First-principles data

At the DFT-LDA level, a neutral plutonium vacancy (15-fold site) in PuB2C (R-3m) (cell size N_atoms = 24) shows a near-Fermi-level density of states (DOS, window half-width ≈ 0.4 eV) of 1.212 states/eV per atom, a spin polarisation near the Fermi level of 76.69 %, a M_tot per cell of 21.55 μB and a maximum spin magnetic moment on a single atom of 4.036 μB.